Compound, Space group, Method, Remark, Heat of formation [eV/atom]
NbW, Cmme, MACE-MPA-0 (machine-learned potential), -, -0.04
PbHg5Se6, P3m1, MACE-MPA-0 (machine-learned potential), -, -0.24
ZnHgSeTe, P3m1, SevenNet-0 (machine-learned potential), -, -0.38
Ta3PbS6, P63/mcm, DFT (PBEsol), doubtful: it includes the strain energy of another functional's geometry, -1.13
HfSi2 (hafnium disilicide), Immm, DFT (r2SCAN), -, -0.29
Sr2HfZrO6, Pmma, DFT (PBE), doubtful: it includes the strain energy of another functional's geometry, -3.36
W2In2PSi, Amm2, PBE+D3(BJ), -, 0.05
HfRu2N3, P-3m1, DFT (PBEsol), -, -0.35